First-principles data

r²SCAN0 gives rock-salt uranium(III) nitride a spin moment per U atom of 1.78 μB. When it is measured, the ordered moment is 0.75 μB (NaCl type, for U, extrapolated to 0 K, neutron diffraction).